Computed values

According to DD-PBE0 on HSE06 geometries, a defect pair of a Ga-on-As antisite and Zn at the Ga position (Ga_As–Zn_Ga) in zinc-blende gallium arsenide (space group F-43m, No. 216) (charge 0, spin 1/2, about Cs symmetry, nucleus: Ga with 3 Ga at 2.40 to 2.50 Å, part of the defect and with the most spin) (remark: probably depends on the cell's size; the isotropic part lacks core polarization) has a ⁶⁹Ga isotropic hyperfine coupling of -79.5 MHz and an axial hyperfine coupling constant b of ⁶⁹Ga (with A∥ = a + 2b) of 68.9 MHz.

At the HSE06 level, substitutional N on an O site with added H near the amorphous SiO2/amorphous InGaZnO4 interface (1.3 Å from interface 1 on the amorphous InGaZnO4 side) (remark: one site in one model; includes a wider rearrangement of the stack; an unsure charge correction; the passivant doesn't stay bonded at the defect; not checked against measurements) shows a H binding energy relative to interstitial H 6.0 Å into a-InGaZnO4, positive if bound, E_F at the VBM of a-InGaZnO4 of 0.20 eV and a binding energy of H relative to interstitial H at 6.0 Å into the amorphous InGaZnO4, positive for bound, E_F at the a-InGaZnO4 midgap of 0.20 eV.

At the r2SCAN-D4/SMD//B3LYP-D4 level, the aqueous cleavage of the W-O bond of WO2(OH)-OWO2OH (a cluster model of WO3) by H3PO4 (no further explicit waters, etchant at 1 mol/L, a path on which the metal first binds the new group) (remark: this method missed its lab check; rough, as its top isn't a saddle; the metal has fewer neighbors than in many solids, so may react far more easily than its film; the metal may hold too few waters; ωB97M-V's barriers on metals are below measured ones; forms with a further bridge, which can be much lower, were left out) shows a Gibbs free energy barrier at 25 °C (largest rise from the reactants or any preceding minimum) of 30.1 kJ/mol and a common logarithm of the transition-state theory (TST) rate per bond per second in 1 molar etchant at 25 °C of 7.5.

According to rev-vdW-DF2, an ordered monolayer of the sulfonic acid C18H38O3S (R-SO3H → RSO3* + H*, R = octadecyl, H* on a surface anion) on uncovered β-Ga2O3 (010) surface (4.37 molecules/nm², 3 per cell) (remark: this kind of calculation missed its lab check; such tilts were far too large) has an average inclination of the tails to the substrate normal of 37 deg.

According to DD-r2SCAN, a defect pair of La at the Hf position and W at the Hf position (La_Hf–W_Hf) in ordered Hf0.5Zr0.5O2 (space group Pc, No. 7) (ordered alloy, ground-state structure in each charge state) (remark: the supercell may bias an open shell's anisotropy; not checked against measurements) has a lowest principal value of the elastic dipole tensor for q = -1, E_F = E_VBM (positive = expansive) of 13.6 eV, a middle principal elastic dipole moment at charge -1, Fermi level at VBM (sign convention: positive expands the crystal) of 16.9 eV and a largest principal value of the elastic dipole tensor in charge state -1 with the Fermi level at the VBM (positive for lattice expansion) of 23.1 eV.

At the PBEsol on HSE06 geometries level, a defect pair of Li at the Mg position and Na at the Mg position (Li_Mg–Na_Mg) in rock-salt magnesium oxide (charge -1, spin 1/2, about Cs symmetry, nucleus: Li with 5 O at 1.98 to 2.20 Å, part of the defect, 2.42 Å from the atom with the most spin) (remark: HSE06, which gave the structure, may spread the hole too far) shows a ⁷Li Fermi contact coupling A_iso of -1.90 MHz, a ⁷Li dipolar hyperfine coupling T (A∥ = a_iso + 2T) of 0.85 MHz, an e²qQ/h for ⁷Li of 0.00 MHz and a site spin magnetisation (Voronoi-cell integration) of 0.000 electrons.

At the RPBE//rev-vdW-DF2 level, Ni(iPr-amd)2 adsorbed on Al/Ni-terminated NiAl(110) precovered with 1.8 CH3CH(CH2)CH3 per nm² (1.64 nm² cell, iPr-amd: N,N'-diisopropylacetamidinate) (remark: the same calculation in rev-vdW-DF2 missed its lab check on clean surfaces) shows an adsorption energy E_ads (negative = bound) of 2.46 eV and a ΔΔE_ads vs. clean surface (positive = weaker binding) of 1.47 eV.

At the r2SCAN + defect scattering theory level, interstitial N next to a vacancy of Al in Al3Ni (space group Pnma) (vacancy on the 8d Al site) (remark: not checked against measurements; only metastable, as the same atoms are lower as a pair) shows a Tr(Δρ_0)/(3c) (c → 0) of 46.1 μΩ cm per at.%, a dρ_0,a/dc (c → 0) of 51.2 μΩ cm per at.%, a specific residual resistivity along the b axis (dilute limit) of 39.4 μΩ cm per at.% and a Δρ_0,c per at.% in the dilute limit of 47.8 μΩ cm per at.%.

According to harmonic transition-state theory on rev-vdW-DF2, SiBr2N(CH3)2* decomposition to SiBrN(CH3)2* + Br* on the Si termination of C49-TiSi2(021) in the a < c < b cell setting (remark: this method missed its lab check on barriers) has a log10(k_f/s⁻¹) at 200 °C of 11.5, a log10(k_f/s⁻¹) at 300 °C of 11.6, a log10(k_f/s⁻¹) at 400 °C of 11.7 and a log10 of the reverse rate coefficient in s⁻¹ per surface site at 300 °C, for unit coverages of the reacting species of 5.2.

According to LDA on PBEsol geometries, randomly distributed substitutional F on Si sites in nickel disilicide (space group Fm-3m, No. 225) (Si-site fraction 4%, overall site fraction 2.9/100) (remark: many defects may have changed form on relaxing; not fully relaxed) has a N(E_F) of 0.28 states/(eV atom).

At the r2SCAN+rVV10 level, a gain peak (mostly the Si-H stretch of SiH bonded to two Si and Sn) in the infrared difference spectrum (after less before, reacting groups only, field normal to the surface, 20 cm-1 line width) of the step H* + H* → H2(g) (at neighbouring atoms of two dimers in one row (Si-H and Sn-H)) on hydrogen-covered 2×1 silicon (001) surface (cell covering 2.4 square nanometres) (remark: not checked against measurements; the product may have lower forms) shows an IR intensity gained per cell (single-line equivalent at equal height) of 15 km/mol.

According to RPBE ΔSCF on r2SCAN+rVV10 geometries, a surface Mo atom (bonded to 10 Mo, and to I of the adsorbate; level with the adsorbate-free surface's top heavy atom; one of 2 alike) beside intact adsorbed HI on bare Mo(110) slab (coverage 0.89 × 10¹⁴ cm⁻²) (remark: its lab check passed, but had no case like this; at best metastable, as a reacted form is lower) has an E_B(Mo 3d5/2) (E_F = 0, calibrated to one experimental line) of 227.69 eV and a Mo 3d5/2 core-level shift with respect to the substrate line of -0.21 eV.

At the binary-encounter-Bethe (BEB) theory on G0W0 levels//ωB97X-D3(BJ) level, gaseous Ta(NtBu)Cl3 (name: (tert-butylimido)trichlorotantalum) (remark: not checked against measurements) shows a maximum total ionisation cross section by electron impact of 28.1 Å² and an incident electron energy at maximum ionization cross section of 72 eV.

At the r2SCAN level, a Zn atom (bonded to 4 O; 3.78 Å from the defect) at an O vacancy holding one H (charge +1; as H on metal; the missing O was bonded to 1 Ga and 3 Zn; nearest metals Ga at 1.8 Å, Zn at 2.0 Å, Zn at 2.3 Å, Zn at 3.1 Å and Ga at 3.4 Å) in a-Ga-Zn-O (cation ratio Ga:Zn = 1:2) (remark: such values missed their lab check; a learned potential made the glass; includes a lasting rearrangement of the glass) shows a ⁶⁷Zn C_Q of -14.6 MHz and an electric field gradient asymmetry parameter of 0.48.

At the rev-vdW-DF2 level, the band of the C-H stretch of CH3 bonded to N (the higher in wavenumber of 2 such; one mode per cell) at the reacting site after the step Zr-O-H* + Hf(NMe2)4 → Zr-O-Hf(NMe2)3* + HNMe2 (earlier: ZrCl4 binds at O-H and loses Cl as HCl, then H2O replaces the grafted group's Cl with OH, releasing HCl (three times)) on α-cristobalite SiO2(101) surface with 4.9 single silanol groups per nm² (cell covering 1.6 square nanometres) (remark: such values missed their lab check in r2SCAN+rVV10; the product may have lower forms) shows a harmonic wavenumber of 2934 1/cm.

According to rev-vdW-DF2, CH3CH2O on CO-precovered Ru(0001) (9.8 CO/nm²) (1.02 nm² of surface per periodic cell) has a shortest O–Ru bond length between adsorbate and surface of 2.12 angstrom, a d_max(C-H) within the adsorbate of 1.11 angstrom, a d_C–C of the adsorbed species of 1.53 angstrom and a C–O bond length in the adsorbate of 1.47 angstrom.

According to r2SCAN, Zn2SnO4 (P4122) with In on 6.25% of the Zn sites (1.5×10²¹ cm⁻³) (periodic array of neutral dopants, site beside 6 O, at the undoped r2SCAN lattice, site symmetry 2) (remark: not checked against measurements; another form is close in energy, and other methods may prefer it) has a SOC correction to E_F − E_C in a rigid-band model of the pristine host at equal electron density of 0.000 eV.

At the PBEsol level, atomic nitrogen adsorbed on the (100) surface of titanium nitride (space group Fm-3m, No. 225) (unreconstructed vicinal (501) surface, step along [010], 10.5 Å terraces, one N per 8.4 Å of step, N at mid-terrace bonded to 1 terrace N and 1 terrace Ti) (remark: not checked against measurements) shows an energy relative to the most stable terrace site of 0.12 eV.

At the ωB97M-V/C-PCM//B3LYP-D4 level, water-induced Al–As bond scission in aqueous Al(OH)2(H2O)-AsH2 (a molecular model of AlAs) (hydrolysis in pure water, 3 additional explicit water molecules) (remark: this method missed its lab check; the change with temperature is unreliable; the metal has fewer neighbors than in many solids, so may react far more easily than its film; the metal may hold too few waters; ωB97M-V's barriers on metals are below measured ones) shows a common logarithm of the transition-state theory (TST) rate per bond per second in pure water at 80 °C of 6.6 and a common logarithm of the transition-state theory (TST) rate per bond per second in pure water at 160 °C of 7.7.

At the HSE06 level, Cr at the Ti position (Cr_Ti) in anatase titanium dioxide (space group I4_1/amd, No. 141) (charge +2, spin 1, about Cs symmetry, nucleus: Ti with 6 O at 1.86 to 2.02 Å, 3.0 Å from the atom with the most spin, mean of 2 alike) (remark: a lower, rearranged state exists; the ground state is unsure) shows a site spin magnetisation (Voronoi-cell integration) of 0.006 electrons, a s-projected spin magnetization within the atom's PAW sphere of 0.002 electrons, a p-orbital spin population in the atom's PAW sphere of 0.002 electrons and a N_d↑ − N_d↓ in the atom's PAW sphere of 0.004 electrons.

At the r2SCAN+rVV10 level, one He atom in amorphous phase of As2Se3 (most favorable site in one cell, center to nearest glass atom 3.2 Å before insertion, shortest contact after insertion 3.24 Å for He–As) (remark: not checked against measurements; a learned potential made the glass) shows an E(host + dissolved gas) − E(host) − E(free gas) of -0.01 eV and a change in zero-point energy on dissolution of 0.02 eV.

At the r2SCAN level, an extra N atom in amorphous Mo2C (in one cell, at the most stable site, with nearby atoms Mo 2.11, Mo 2.12, Mo 2.16, Mo 2.20, Mo 2.26, Mo 2.35 Å away, without zero-point energy) (remark: not checked against measurements; a most stable site has a host atom moved to another place, and a lower one may have been missed; a learned potential made the glass) shows an incorporation energy per atom at the most stable site (N2 gas reference) of -1.03 eV.

At the ωB97M-V/C-PCM//B3LYP-D4 level, cleavage of Si(SiH3)2F-H at the Si-H bond by OH⁻ in the presence of N(CH3)4⁺ in aqueous solution, as a model of silicon (associative route in 1 M pre-associated etchant with 3 extra explicit solvent waters) (remark: this method missed its lab check) shows a Gibbs free energy barrier at 25 °C (largest rise from the reactants or any preceding minimum) of 43.4 kJ/mol and a log10 of the per-bond transition state theory rate in s⁻¹ at 25 °C with 1 M preformed etchant complex of 5.2.

According to HSE06 on r2SCAN geometries, an O atom (of a hydroxyl; neighbours Zn at 2.07 Å (which has 5 O), In at 2.25 Å (5 O), In at 2.26 Å (4 O); H at 0.993 Å; 0.99 Å from the defect) at interstitial H (charge -1; as a hydroxyl; nearest metals Zn at 2.4 Å, Zn at 2.4 Å, Zn at 2.4 Å, Zn at 2.4 Å and In at 2.5 Å) in a-In-Zn-O (cation ratio In:Zn = 1:2) (remark: such values missed their lab check; a learned potential made the glass; it may ionize in a larger cell; metals trap two of the electrons, and in HSE06 such forms are almost never as stable as charge +1) has a C_Q(¹⁷O) of -4.59 MHz and an electric field gradient asymmetry parameter of 0.20.

According to ωB97M-V//ωB97X-D3(BJ), gaseous PdF(hfac) (name: fluoro(hexafluoroacetylacetonato)palladium) (remark: not checked against measurements; spin-contaminated) has a vertical detachment energy of the anion of 4.11 eV.

According to r2SCAN+rVV10, acetylacetone (enol) adsorbed on hydroxylated monoclinic ZrO2(001), with 7.5 bridging OH per nm² (adsorbed without dissociation, 0.93/nm²) (remark: at best metastable, as a reacted form is lower in r2SCAN+rVV10) has a shortest bond from adsorbate O to surface Zr of 2.35 angstrom, a shortest H-bond donated by the adsorbate (O–H···O, H···acceptor distance) of 1.53 angstrom, a largest C-O bond length change upon adsorption of -0.011 angstrom and a largest O-H bond length change upon adsorption of -0.010 angstrom.

At the HSE06 ΔSCF on r2SCAN+rVV10 geometries level, a surface F atom (bonded to 2 Hf, and to Hf of the adsorbate; level with the adsorbate-free surface's top heavy atom) beside intact adsorbed HfCp(NMe2)3 on fluorine-terminated m-HfO2(001) with a bridging F density of 7.6 nm⁻² (coverage 0.95 × 10¹⁴ cm⁻²) (remark: its lab check passed, but had no case like this; one of several forms of this termination; the surface is metastable, as it has a lower form) shows a F 1s core-level binding energy (CLBE, from the surface's pre-adsorption vacuum level, aligned to one measured peak) of 691.36 eV.

At the PBEsol level, the polar Pca2₁ phase of Hf0.5Zr0.5O2 with 3.12 cat.% Be and compensating vacancies on 1.56% of O sites ((111)-oriented film at -2% epitaxial strain, biaxial, one Zr16Hf15BeO63 special quasirandom structure, uniform switching through the Pbcm phase, oxygen ions passing through the cation planes) (remark: the same calculation in r2SCAN+rVV10 missed its lab check; real films switch at far lower fields) shows an intrinsic E_c from the steepest slope of the path (forward) of 15.5 MV/cm and a backward intrinsic coercive field (maximum-slope estimate from the switching path) of 17.0 MV/cm.

According to DD-PBE0 + transition-state theory with r2SCAN prefactors, an O vacancy in amorphous In-Ga oxide (In:Ga = 1:5) (mean over sites) (remark: a learned potential made the glass; not checked against measurements; only 16 of 32 sites gave a value; in r2SCAN it would probably ionise first at most sites; a larger cell would probably lower r2SCAN's barrier at most sites) has a log10(k/s⁻¹) for the lowest-barrier vacancy jump at 100 °C, q = 0 of -15.4 and a log10(k/s⁻¹) for the lowest-barrier vacancy jump at 400 °C, q = 0 of -2.2.

At the optB88-vdW//rev-vdW-DF2 level, CH3CH2CH3* → CH3CH2CH2* + H* on θ-CuAl2(101) (Al/Cu-terminated) (remark: not checked against measurements) shows a reaction energy with each species adsorbed separately of 0.20 eV.

At the optB88-vdW//rev-vdW-DF2 level, the reaction Hf(CH3)2Cp2* → Hf(CH3)2(Cp)* + (Cp)* on Si-terminated HfSi(210) (axes b < c < a) (remark: this method puts whole depositions too far uphill) shows a reaction energy with each species adsorbed separately of -1.10 eV.

At the HSE06+D3(BJ) level, the N-decorated V_S near the interface between amorphous SiO2 and monolayer MoS2 (z = 1.5 Å into the MoS2 monolayer, with z = 0 at interface 1) (remark: one site in one model; a broken-symmetry spin state; not checked against measurements) shows an E_bind of N (isolated-atom reference, positive = stable against loss of the atom), same charge -1 with and without the atom of 6.50 eV and an energy to remove the bound N as a free atom, with E_F at the CBM of monolayer MoS2 of 6.50 eV.